PBEsol on HSE06 geometries predicts that interstitial H (charge 0; spin moment 1 μB; 2.4 Å into the amorphous GeO2 from the interface; nearest its centre are H at 0.0 Å, O at 1.0 Å and O at 2.2 Å) in a stack of GeO₂ on (001)-oriented Ge (remark: atoms' shifts narrowly missed their lab check; one small model of the interface; the H stays a proton, with its electrons on the stack's own atoms) has a defect-induced O 1s BE shift in the initial-state approximation (one atom, 1.0 Å from the defect center) of -0.10 eV, a defect-induced O 1s BE shift in the initial-state approximation (one atom, 2.2 Å from the defect center) of 0.34 eV, a defect-induced Ge 2p BE shift in the initial-state approximation (one atom, 2.3 Å from the defect center) of -0.22 eV, a defect-induced O 1s BE shift in the initial-state approximation (one atom, 3.0 Å from the defect center) of 0.12 eV, a defect-induced O 1s BE shift without final-state effects (one atom 3.1 Å from the defect center, 3rd highest signed value of the 3 site types there) of -0.15 eV and a defect-induced initial-state O 1s binding-energy shift for one atom 3.1 Å from the defect center (2nd highest value among 3 site types at that distance) of 0.04 eV.

rev-vdW-DF2 predicts that CO₂(a) → CO(a) + O(a) on HfN(100)-Hf/N has a length of the breaking O-C bond in the transition state of 2.00 Å, an imaginary frequency of the transition state (magnitude, rigid slab) of 118 cm-1, a net atomic Bader charges summed over the adsorbate in the transition state of -1.26 e and a zero-point energy correction to the forward activation energy of -0.07 eV.

LAK on r2SCAN geometries predicts that a Zn atom (bonded to 5 O; 3.44 Å from the defect) at an O vacancy (charge +2; the missing O was bonded to 3 In; nearest metals In at 2.5 Å, In at 2.6 Å, In at 3.0 Å, Zn at 3.2 Å and Zn at 3.4 Å) in amorphous indium gallium zinc oxide with an atomic ratio of In:Ga:Zn = 3:1:2 (remark: such values missed their lab check; a learned potential made the glass) has a ⁶⁷Zn quadrupole coupling C_Q (eQV_zz/h) of 9.1 MHz.

DD-PBE0 on HSE06 geometries predicts that Co on a lattice site in germanium-I (at the measured lattice, charge 0, spin 1/2, about C3v symmetry, nucleus: Ge with 1 Co at 2.35 Å and 3 Ge at 2.45 Å, 2.35 Å from the atom with the most spin) (remark: may be spin-contaminated) has a Voronoi spin population of the atom of 0.040 electrons.

r2SCAN+rVV10 gives the band of the Si-O stretch of OH bonded to Si and Sn (one mode per cell) at the reacting site after the step Sn-O-H* + HfCl4 → Sn-O-HfCl3* + HCl (earlier: SnCl4 binds at O-H and loses Cl as HCl, then H2O replaces the grafted group's Cl with OH, releasing HCl (three times)) on SiO₂(101) (α-cristobalite, 4.9 single silanols/nm²) (cell covering 1.6 square nanometres) (remark: not checked against measurements; the product may have lower forms; less sure, as it couples to atoms that were held) an infrared band strength per cell for out-of-plane polarisation of 13 km/mol.

r2SCAN with semicore states predicts that an O atom (bonded to 3 In at 2.04 to 2.10 Å) in amorphous indium gallium zinc oxide with an atomic ratio of In:Ga:Zn = 3:2:1 (defect-free quenched configuration #5) (remark: such values missed their lab check; a learned potential made the glass) has a ¹⁷O quadrupole coupling C_Q (eQV_zz/h) of 5.27 MHz.

LDA on r2SCAN+rVV10 geometries gives a free-standing (110)-cut membrane of rutile-structured GeO₂ (P42/mnm) comprising 4 cationic layers (2×1 surface unit cell, area 36 Å², HF adsorbed on both sides, 2 on each) (remark: not checked against measurements) a surface energy γ (mean of both faces, relative to the crystal and free HF at 0 K) of -0.4 J/m², an energy relative to bulk rutile (P42/mnm) and isolated HF at 0 K of -116.9 meV per cation and an integral adsorption energy per HF, starting from the uncovered film (negative for exothermic uptake) of -1.894 eV.

HSE06 on r2SCAN geometries predicts that an O atom (bonded to 2 In and 2 Ga; 3.91 Å from the defect) at an O vacancy holding two H (charge +2; as one H on metal and a hydroxyl; the missing O was bonded to 4 In; nearest metals In at 2.1 Å, In at 2.2 Å, In at 2.5 Å, In at 2.6 Å and Ga at 3.6 Å) in amorphous InGaO_x (In/Ga = 2/1) (remark: such values missed their lab check; a learned potential made the glass) has a ¹⁷O quadrupole coupling C_Q (eQV_zz/h) of -2.86 MHz.

r2SCAN+rVV10 with HSE06 band edges gives K on Ge's site in Ge4Se3S [P-1] (an ordered alloy, on the 2i site with 1 S + 2 Se neighbours at a mean 2.53 Å) (remark: this method missed its lab check) a highest thermodynamically stable charge state of 0.00 e and a lowest stable charge state of -1 e.

one-shot HSE06 on r2SCAN+rVV10 orbitals and geometries gives a free-standing (100) film of 8 cation layers cut from tetragonal (P42/nmc) Hf0.5Zr0.5O2 (indexed on a 3.6 × 3.6 × 5.2 Å cell, Hf and Zr in alternate planes, with 1 HF taken up on each face per 37 Å² cell) (remark: not checked against measurements; it may have no barrier to the lower form; sensitive to the arrangement of H; only metastable; the k-mesh can miss a band edge) an average bulk-based EA of the two surfaces of 2.33 eV.

r2SCAN predicts that an H atom (of a hydroxyl; nearest O at 0.966 and 2.74 Å; its O has Ga at 1.88 Å (which has 4 O), Zn at 2.00 Å (5 O)) at interstitial H (charge +1; as a hydroxyl; nearest metals Ga at 2.4 Å, Zn at 2.4 Å, Ga at 3.0 Å, Zn at 3.1 Å and Zn at 3.5 Å) in amorphous Ga-Zn oxide (Ga:Zn = 1:1) (remark: such values missed their lab check, which had only other elements; a learned potential made the glass) has a NQCC C_Q for ²H of 0.305 MHz and a quadrupolar asymmetry of 0.06.

ωB97M(2) with measured sublimation enthalpies gives the reaction Ir(CH2CHCHCH2)Cp(g) + CH3OH(g) → Ir(s) + 9/2 C2H2(g) + CO(g) + 3 H2(g) (remark: the same calculation in ωB97M-V missed its lab check) a ΔH_r at 298 K of 9.90 eV.

HSE06 predicts that hydrogen interstitial defect in amorphous In-Hf-Zn oxide of metal composition In:Hf:Zn = 3:1:2 (simulation cell of 145 atoms, sample ID 3) (remark: a learned potential made the glass; the activation energy is too high, to judge by measurements on In-Ga-Zn oxides) has a long-range E_m from the lowest-energy site in the +1 charge state of 1.27 eV.

r2SCAN with semicore states gives an In atom (bonded to 6 O at 2.15 to 2.35 Å) in amorphous InZnO_x (In/Zn = 2/1) (defect-free quenched configuration #5) (remark: such values missed their lab check, which had only other elements; a learned potential made the glass) a ¹¹⁵In nuclear quadrupole coupling constant (C_Q) of -190 MHz.

LAK on r2SCAN geometries gives an O atom (bonded to 1 In and 2 Zn; to 2 In and 2 Zn without the defect; 2.51 Å from the defect) at an O vacancy with one H 2.7 Å away (charge -1; as H on metal; the missing O was bonded to 1 In, 1 Ga and 1 Zn; the metals nearest to the vacant site are Zn at 1.8 Å, In at 1.8 Å, In at 2.8 Å, In at 2.9 Å and Ga at 3.1 Å) in amorphous indium gallium zinc oxide with an atomic ratio of In:Ga:Zn = 4:2:3 (remark: such values missed their lab check; a learned potential made the glass; metals trap two of the electrons, and in HSE06 such forms are almost never as stable as charge +1) a ¹⁷O quadrupole coupling C_Q (eQV_zz/h) of -3.04 MHz.

LAK on r2SCAN geometries predicts that an O atom (bonded to 1 Ga and 3 Zn at 1.85 to 2.13 Å) in amorphous GaZnO_x (Ga/Zn = 2/1) (defect-free quenched configuration #6) (remark: such values missed their lab check; a learned potential made the glass) has a ¹⁷O quadrupole coupling C_Q (eQV_zz/h) of 2.75 MHz.